Calculated properties

| Crystal | Symmetry | Case | Functional | Remark | Result |
|---|---|---|---|---|---|
| K6PbMgSc4S12 | P2/m | - | an optimally tuned hybrid (PBE-based) | - | optimally tuned short-range exact-exchange fraction 35.2 %; spread of the Wannier function used for tuning 2.18 Å² |
| ZnMo<sub>2</sub>O<sub>5</sub> | Cmcm | - | the learned potential PET-MAD, at its own relaxed structure and not DFT's | - | V<sub>0</sub> (MLIP-relaxed structure) 11.87 Å3/atom; formation energy from a machine learning potential at its own optimized geometries -1.804 eV per atom; machine-learned force field energy above the hull of competing phases at MLFF-optimised geometries 216 meV atom⁻¹ |
| Ti<sub>5</sub>Fe<sub>2</sub>AlC<sub>5</sub> | P4/mmm | - | r²SCAN | - | E<sub>form</sub> -0.75 eV per atom |
| Fe<sub>3</sub>Ru<sub>4</sub>Al<sub>8</sub> | R-3m | - | r²SCAN | - | ρ 6.43 g/cm³; energy above the lowest-energy combination of other phases 142 meV atom⁻¹; atomisation energy per atom 5.00 eV per atom; density of states at the Fermi energy 0.36 per eV per atom |
| YRuGaSb<sub>3</sub> | P4/nmm | - | r2SCAN+rVV10 | - | net magnetic moment μ 0.00 μB per atom |
| ordered Ge<sub>0.5</sub>Si<sub>0.5</sub>Se<sub>2</sub> | I222 | - | r2SCAN+rVV10 | - | ρ 4.04 g/cm³; energy above the lowest-energy combination of other phases 32 meV atom⁻¹; atomisation energy per atom 3.65 eV per atom |
| YOsAl | Imma | (301) surface | r²SCAN | - | surface energy γ 1.56 J m⁻² |
| Sn<sub>3</sub>MoO<sub>6</sub> | P2<sub>1</sub>/c | - | r2SCAN+rVV10 | - | E<sub>form</sub> -1.80 eV per atom |
| Cu<sub>2</sub>Se<sub>3</sub> | P2/m | - | r2SCAN+rVV10 | - | computed band-gap energy 0.00 eV |
| CaPd4Ga3 | P63/mmc | (10-16) surface | r²SCAN | - | surface energy γ 1.08 J m⁻² |
| CaAu<sub>2</sub>Al | Pnma | - | r²SCAN | - | E<sub>form</sub> -0.74 eV per atom |
| Bi<sub>2</sub>NiS<sub>5</sub> | R-3m | - | r2SCAN+rVV10 | - | ρ 5.48 g/cm³; energy above the lowest-energy combination of other phases 264 meV atom⁻¹; atomisation energy per atom 3.37 eV per atom; density of states at the Fermi energy 0.06 per eV per atom |
| BaZnAs<sub>2</sub>O<sub>5</sub> | Cmcm | - | r²SCAN | - | ρ 4.84 g/cm³; atomisation energy per atom 4.48 eV per atom |
| Ni2Sc2O5 | P-1 | - | r2SCAN+U | - | cell volume per atom 10.1 Å3/atom |
| GdRuO4 | Pc | - | HSE | - | computed band-gap energy 2.18 eV |
| Sn<sub>2</sub>P<sub>2</sub>S<sub>6</sub> | Pc | - | HSE | - | computed E<sub>g</sub> (direct) 2.90 eV |
| MnPd<sub>8</sub> | I4/mmm | - | r²SCAN | - | ρ 11.22 g/cm³; energy above the lowest-energy combination of other phases -8 meV atom⁻¹; atomisation energy per atom 4.19 eV per atom; density of states at the Fermi energy 0.82 per eV per atom |
| CaMo4Au2 | Amm2 | - | r²SCAN | - | E<sub>form</sub> -0.02 eV per atom |
| ordered AlAs<sub>0.5</sub>P<sub>0.5</sub> | I-42d | - | r²SCAN | - | ρ 3.06 g/cm³; energy above the lowest-energy combination of other phases 3 meV atom⁻¹; atomisation energy per atom 4.04 eV per atom |
| HoNiPb<sub>5</sub> | Cmcm | - | r²SCAN | 4f levels left out | computed band-gap energy 0.00 eV |
| FeScO<sub>3</sub> | P6<sub>3</sub>/mmc | - | r2SCAN+U | - | spin-spiral energy gain over the lowest collinear state 14.8 meV per magnetic atom; magnitude of the spin-spiral wave vector q 725 ° per nm; spin-spiral wavelength λ 5 angstrom; angle away from parallel or antiparallel alignment for the spiral's nearest rotating spins 60 deg |
| GaGeO4(CO2) | Pmmn | - | r2SCAN+rVV10 | - | E<sub>form</sub> -1.43 eV per atom |
| ordered Mg<sub>0.5</sub>Cd<sub>0.5</sub>Sb | P4<sub>2</sub>/mmc | - | r2SCAN+rVV10 | - | ρ 4.49 g/cm³; energy above the lowest-energy combination of other phases 170 meV atom⁻¹; atomisation energy per atom 2.26 eV per atom; density of states at the Fermi energy 0.06 per eV per atom |
| CuFeSc2O5 | P-6m2 | transition: Néel | HSE06 fit to orders | - | Curie-Weiss temperature from HSE06 energy mapping -1294 K |
| Ca2SnI3 | R-3m | - | r2SCAN+rVV10 | - | G 10 GPa; Young's modulus (Y) 24 GPa |
| Zn2Co2FeO5 | C2 | - | r2SCAN+U | - | largest atomic magnetic moment 3.25 μ_B; net magnetization 0.19 T; energy by which FM order is favored over the best competing order -77 meV per magnetic atom |
| InIr<sub>2</sub>O<sub>6</sub> | P2<sub>1</sub>/m | - | HSE | - | computed E<sub>g</sub> (direct) 0.63 eV |
| B20 MnSi(110) | - | - | GGA-PBEsol | - | surface energy γ 2.58 J m⁻² |
| TiVMn<sub>4</sub>Al<sub>2</sub> | P4/mmm | double counting: fixed, bands: r2scan, kelvin: 600 | r2SCAN+DMFT at 600 K with a fixed double counting, paramagnetic | - | E<sub>g</sub> (DMFT, paramagnetic) 0.0 eV; largest persistent on-site moment along one axis in the paramagnetic DMFT solution 1.33 μ_B; maximum instantaneous local moment along a single axis (DMFT) 2.33 μ_B |
| Nb5As4 | I4/m | (110) surface | GGA-PBEsol | - | surface energy γ 1.04 J m⁻² |
| V<sub>2</sub>P<sub>3</sub> | Cmcm | - | r2SCAN+rVV10 | - | largest atomic magnetic moment 0.83 μ_B; net magnetization 0.00 T; Fermi-level spin polarization magnitude 0.00 %; energy by which FM order is favored over the best competing order -16.8 meV per magnetic atom |
| ordered AlTe<sub>0.5</sub>S<sub>2.5</sub> | P-1 | - | r2SCAN+rVV10 | - | E<sub>form</sub> -0.72 eV per atom |